Simulation summary

Nb2WMo (P4/mmm) / PET-OMat-S (machine-learned potential) / bulk modulus: 220 GPa
Ti3Nb13 (Amm2, orthorhombic), Hf dopant on a Ti site (next to 12 Nb and 2 Ti), sublattice concentration 1/6 / MACE-MPA-0 (machine-learned potential) / substitution energy E_sub: 0.09 eV
ScNiAl2, (001) film, about 13 Å thick / HISS (remark: doubtful: the average over energy may be far from the value at the Fermi level itself, and can even change the other way) / density of electronic states g(E) within roughly 0.2 eV on either side of the Fermi level: 0.293 states/eV per atom
Ti6ZnBi (Pm-3, cubic), Ge dopant on a Bi site, sublattice concentration 1/4 / OFR2 / density of electronic states g(E) within roughly 0.4 eV on either side of the Fermi level: 1.340 states/eV per atom
Zr2InSn (P4/mmm) / LDA / density of electronic states g(E) within roughly 0.4 eV on either side of the Fermi level: 0.586 states/eV per atom
Al5As2Sb3 (R3m) / GGA-PBEsol / theoretical maximum gap around the Fermi energy: 0.564 eV / theoretical energy of the lowest unoccupied state relative to the highest occupied state: 0.564 eV
pyrite-type palladium dinitride (Pa-3, cubic), Cr dopant on a Pd site, sublattice concentration 1/16 / GGA-PBEsol (remark: doubtful) / substitution energy E_sub: -1.07 eV
Fe4Zn3 (I4/mmm, tetragonal) / GGA-PBEsol / theoretical energy band gap: 0.00 eV
Pd10Au2InBi3 (Pmmm, orthorhombic) / r²SCAN / theoretical energy band gap: 0.00 eV
BaGa2Ge2 (100) (I4/mmm, tetragonal), slab thickness = 17.8 Å / r²SCAN / mean distance to the closest neighbouring atom: 2.744 Å / distance between the top and bottom atomic planes of the slab: 15.79 Å / smallest interatomic separation: 2.503 Å
Si (C2/m), (110) surface, 10.8 Å film, hydrogen-capped / rVV10 / theoretical minimum direct band gap: 2.102 eV [experimental value: bulk Si (phase not stated): smallest direct gap 3.4 eV (4.2 K, at Γ point)]
RbLuO2 (P63/mmc, hexagonal) / HSE / theoretical maximum gap around the Fermi energy: 5.170 eV / theoretical energy of the lowest unoccupied state relative to the highest occupied state: 5.170 eV
cubic Laves phase NbCr2, Ru dopant on a Cr site, sublattice concentration 1/16 / r²SCAN / unit-cell parameter a: 6.930 Å / average nearest-neighbor distance at the 6-coordinate dopant site: 2.507 Å / change in average atomic volume: 0.712 %
CrAl8 (001) (I4/mmm, tetragonal), slab thickness = 5.9 Å / r²SCAN / density of electronic states g(E) within roughly 0.2 eV on either side of the Fermi level: 0.530 states/eV per atom / DOS spin polarization near E_F: -3.69 % / maximum atom-resolved spin moment: 3.782 μ_B
CaCoTeO6 (P312, trigonal), neutral O vacancy, simulation box of 27 atoms / r2SCAN+rVV10 / density of electronic states g(E) within roughly 0.4 eV on either side of the Fermi level: 0.276 states/eV per atom / DOS spin polarization near E_F: -67.79 % / net magnetic moment of the simulation cell (spin only): 3 μ_B / maximum atom-resolved spin moment: 1.701 μ_B
Hf2Ti3Si4 (P21/c, monoclinic), vanadium dopant on a Hf site, sublattice concentration 1/8 / GGA-PBEsol / density of electronic states g(E) within roughly 0.4 eV on either side of the Fermi level: 0.566 states/eV per atom
CsYMnBr6 (P312, trigonal), K dopant on a Cs site, sublattice concentration 1/6 / r2SCAN+rVV10 / net magnetic moment of the simulation cell (spin only): 30 μ_B / maximum atom-resolved spin moment: 4.602 μ_B
Ir5CoAl4, (110) film, about 8 Å thick / GGA-PBEsol / theoretical energy band gap: 0.00 eV
SrSi7P10 (P1, triclinic), Te dopant on a P site (site 10 of 10), 5% Te substitution / r²SCAN / theoretical maximum gap around the Fermi energy: 0.873 eV / theoretical energy of the lowest unoccupied state relative to the highest occupied state: 0.000 eV
Ba2CaBiO6 (R-3), (11-20) surface, 12.3 Å film / r²SCAN / surface energy γ: 0.93 J/m²
ScRu2CoGa4 (R-3m), Ir substituting for Co, 1 in 4 / MGGAC / density of electronic states g(E) within roughly 0.4 eV on either side of the Fermi level: 0.361 states/eV per atom
Ra2ScPtO6 (Fm-3m) / HSE / density of electronic states g(E) within roughly 0.4 eV on either side of the Fermi level: 0.526 states/eV per atom
ordered ZrSi0.25Ge1.75 (Cm, monoclinic) / GGA-PBEsol / density of electronic states g(E) within roughly 0.4 eV on either side of the Fermi level: 0.309 states/eV per atom / Hill shear modulus: 82.68 GPa / Hill-averaged Young's modulus: 202.2 GPa / largest normal-mode wavenumber at the simulation cell's Brillouin-zone center: 280.7 cm⁻¹ / energy of mixing ΔE_mix (reference states: ZrSi2 and ZrGe2, both in space group Cmcm): 6.265 meV atom⁻¹ / Poisson's ratio (Hill): 0.223
chalcopyrite copper aluminium disulphide (I-42d, tetragonal), Pt dopant on an Al site, sublattice concentration 1/8 / r²SCAN / unit-cell parameter a: 5.293 Å / unit-cell parameter c: 10.52 Å / average nearest-neighbor distance at the 4-coordinate dopant site: 2.347 Å / change in average atomic volume: 0.350 %
Hg2Zn3S2Te3 (100) (Imm2, orthorhombic), slab thickness = 8.4 Å / GGA-PBEsol / VBM depth below vacuum: 5.01 eV
MgPd4As2 (P1, triclinic), neutral Mg vacancy (12-fold site), simulation box of 28 atoms / GGA-PBEsol / avg. 1NN radial relaxation around the defect (+ outward, − inward): -0.060 Å / largest host-atom relaxation distance: 0.252 Å
La2RhNi8Al (Cmmm, orthorhombic), neutral Ni vacancy (next to 1 Al, 3 La, 7 Ni and 1 Rh), simulation box of 36 atoms / r2SCAN+rVV10 / density of electronic states g(E) within roughly 0.4 eV on either side of the Fermi level: 0.936 states/eV per atom
In2GaAlTe4 (I-42m, tetragonal) / PET-OMat-S (machine-learned potential) / volume: 31.6 Å3/atom
Ti2Pt (100) (I4/mmm, tetragonal), slab thickness = 6.3 Å / EAM (force field) / surface energy γ: 1.80 J/m²
Mn4FeAl5 (101) (P4/mmm, tetragonal), slab thickness = 11.0 Å / GGA-PBEsol / density of electronic states g(E) within roughly 0.2 eV on either side of the Fermi level: 0.724 states/eV per atom / DOS spin polarization near E_F: -28.82 % / maximum atom-resolved spin moment: 3.605 μ_B
Zr3V3C (Fd-3m, cubic), Mo dopant on a vanadium site (site 1 of 2), sublattice concentration 1/12 / GGA-PBEsol / density of electronic states g(E) within roughly 0.4 eV on either side of the Fermi level: 1.125 states/eV per atom
Sr2IrGa2 (010) (C2/m, monoclinic), slab thickness = 8.7 Å / r²SCAN / surface energy γ: 0.85 J/m²